Simulation summary

We ran r²SCAN on HSE06 geometries on N on O's site next to interstitial Li in wurtzite ZnO in P63mc (charge +1, spin 1/2, about Cs symmetry, nucleus: Zn with 3 O at 1.91 to 2.08 Å, 1 N at 1.96 Å and 1 Li at 2.38 Å, 1.96 Å from the atom with the most spin, mean of 2 alike) (remark: the isotropic part lacks core polarization) and found that its ⁶⁷Zn Fermi contact parameter a is -23.2 MHz and its Zn-67 anisotropic HFCC A_dip (A∥ = A_iso + 2A_dip) is -1.94 MHz. When interstitial N in InGaZnO4 in P2/m (Ga and Zn ordered in rows, charge 0, spin 1/2, about Cs symmetry, nucleus: Zn with 4 O at 1.96 to 1.99 Å, 3.22 Å from the atom with the most spin, mean of 2 alike) is calculated with PBEsol on HSE06 geometries (remark: the isotropic part lacks core polarization), the ⁶⁷Zn Fermi contact parameter a is -0.11 MHz and the Zn-67 anisotropic HFCC A_dip (A∥ = A_iso + 2A_dip) is 0.17 MHz.